Computed values

Compound, Space group, Case, Theory, Remark, Result
Cu2Au4Ag4Mn, Cm, -, MACE-MPA-0 (machine-learned potential), -, Hill shear modulus 28.90 GPa; VRH Young's modulus 79.56 GPa; ω_max(Γ) of the simulation cell 167.8 cm-1; formation energy referenced to the C2/m phases of MnAu8Cu2 and MnAg8Cu2 -33.31 meV atom⁻¹; ν (Hill average) 0.377; polycrystalline longitudinal sound velocity 3.399 km s⁻¹
Co3Cu4, Imm2, -, MEAM (force field), -, average volume per atom 11.7 Å³ per atom
W3NbSe7Te, P3m1, "sulfur-on-selenium substitution (site 4 of 7), 1 in 21", r2SCAN+SOC, -, DOS near E_F (about ±0.4 eV) 0.257 states/eV per atom
Ba3UFeSe6, R-3c, "Al substituting for Fe, 1 in 4", DFT (PBEsol), not the ground state, DOS near E_F (about ±0.4 eV) 0.823 states/eV per atom; spin polarization near the Fermi level 49.03 %; total spin moment m_s of the cell 17.25 Bohr magnetons; largest local magnetic moment (spin contribution) 2.927 Bohr magnetons
SnCu2S3, Cmc2_1, "(100) slab, 11.4 Å film", AM05, -, electron affinity (EA) 4.48 eV
rock-salt MnN, Fm-3m, "Nb substituting for Mn, 1 in 16", HSE06 hybrid DFT, not the ground state, total spin moment m_s of the cell 57.09 Bohr magnetons; largest local magnetic moment (spin contribution) 3.766 Bohr magnetons
BaSbAsO6, P312, -, MACE-MPA-0 (machine-learned potential), -, bulk modulus 92 GPa
PdPt6Fe7, P4/mmm, -, DFT (PBEsol), -, c13 168.6 GPa; c33 338.8 GPa; c44 129.4 GPa; largest local magnetic moment (spin contribution) 2.946 Bohr magnetons; ν (Hill average) 0.294